Compound  Space group  System  Functional  Remark  Energy of formation [eV]
V5RuGa2  P-4m2  neutral Ga-on-V antisite (site 1 of 2), 32-atom cell, from the pure elements  BEEF-vdW  doubtful: it includes the strain energy of another functional's geometry  0.5
MnCoPtZn  F-43m, #216  neutral manganese-on-platinum antisite, 32-atom cell, from the pure elements  PBEsol  -  1.9
InAlPSb  Cm, #8  neutral aluminum-site vacancy (site 3 of 4), 32-atom cell, from the pure elements  MACE-MPA-0+D3(BJ) (machine-learned potential)  -  1.8
CaNi4Sb2  P42/mnm, #136  neutral calcium-site vacancy, 28-atom cell, from the pure elements  BLYP  doubtful: it includes the strain energy of another functional's geometry  1.7
LaCu2GaGe  I4mm, #107  neutral gallium-on-lanthanum antisite, 25-atom cell, from the pure elements  r2SCAN+SOC  doubtful: it includes the strain energy of another functional's geometry  4.1
MgSc2CSb  P4/mmm  neutral C interstitial, 30-atom cell, from the pure elements  PET-OMat-S (machine-learned potential)  -  1.1
Ca4HfNb3N8  R-3m, #166  neutral interstitial carbon atom, 32-atom cell, from the pure elements  optB88-vdW  doubtful: it includes the strain energy of another functional's geometry  4.2
Sc2Ga2GeO8  C2/m  neutral Sc interstitial, 26-atom cell, from the pure elements  LDA  doubtful: it includes the strain energy of another functional's geometry  -1.9
Ta3GeN  Cmcm, #63  neutral tantalum-site vacancy (17-fold site), 30-atom cell, from the pure elements  mBEEF  doubtful: it includes the strain energy of another functional's geometry  1.7
Mo2Rh5Co  Amm2, #38  neutral interstitial oxygen atom, 32-atom cell, from the pure elements  WC  doubtful: it includes the strain energy of another functional's geometry  0.1
Y2Pd2Ga  P4/mbm, #127  neutral palladium-on-gallium antisite, 30-atom cell, from the pure elements  r2SCAN  -  -0.1
MgCdTe2  C2/m, #12  neutral cadmium-on-tellurium antisite (next to 4 Cd and 2 Mg), 48-atom cell, from the pure elements  OFR2  doubtful: it includes the strain energy of another functional's geometry  1.2
FePtNi2  I4/mmm, #139  neutral iron-site vacancy, 32-atom cell, from the pure elements  SevenNet-l3i5 (machine-learned potential)  -  1.5
Hf8C3N3S2  P-3m1, #164  neutral carbon-site vacancy (site 2 of 2), 48-atom cell, from the pure elements  PBEsol  -  2.0
Ac2ZnMnO6  C2/m, #12  neutral interstitial fluorine atom, 30-atom cell, from the pure elements  PBEsol  -  0.8
MgCdZn4O6  P3, #143  neutral cadmium self-interstitial, 36-atom cell, from the pure elements  LDA  doubtful: it includes the strain energy of another functional's geometry  3.4
GeSi13C2  Cm, #8  neutral silicon-site vacancy (site 8 of 10), 32-atom cell, from the pure elements  optB88-vdW  doubtful: it includes the strain energy of another functional's geometry  1.6
MgSc6HfO12  C2, #5  neutral hafnium-on-scandium antisite (site 2 of 4), 40-atom cell, from the pure elements  PBEsol  doubtful: two programs disagree under PBEsol  1.5
barium nitride hydride  R3m, #160  neutral hydrogen self-interstitial, 28-atom cell, from the pure elements  LDA  doubtful: it includes the strain energy of another functional's geometry  -0.2
SnGeSi4  P3m1, #156  neutral silicon-on-tin antisite (next to 3 Ge and 1 Si), 36-atom cell, from the pure elements  PET-OMat-S (machine-learned potential)  -  -0.6
barium hexafluoroplumbate  R-3m, #166  neutral interstitial hydrogen atom, 24-atom cell, from the pure elements  PBEsol  -  -0.3
AgHgF6  P-1, #2  neutral mercury self-interstitial, 32-atom cell, from the pure elements  PBEsol  -  -3.0
Sn4GeTe5  C2/m, #12  neutral tin-on-tellurium antisite (site 2 of 3), 30-atom cell, from the pure elements  rSCAN  doubtful: it includes the strain energy of another functional's geometry  1.2
Zr4RhGa  I422, #97  neutral rhodium-site vacancy, 24-atom cell, from the pure elements  SevenNet-0 (machine-learned potential)  -  2.3